At the r2SCAN+rVV10 level, a film of Fm-3m Ag (110) on I-42d MgSiAs2 (101) (remark: this method failed a lab check: work of separation) shows a work of separation of 1.28 J/m². According to r2SCAN+rVV10, Fm-3m LiCl(100) on Fd-3m Bi2Sn2O7(110) has a work of separation of 0.512 J/m², a minimum atom–atom distance between film and substrate of 1.91 angstrom and an interface dipole potential of 0.169 eV.